First-principles data

(110) cubic CuPd2Li surface (Fm-3m, cubic), 10.6 Å thick layer / LDA (remark: doubtful) / density of states within about 0.2 eV of the Fermi level 0.546 states/eV per atom
(010) monoclinic IrTiSi2 surface (P21/m, monoclinic), 8.0 Å thick layer / PBE / density of states within about 0.2 eV of the Fermi level 0.623 states/eV per atom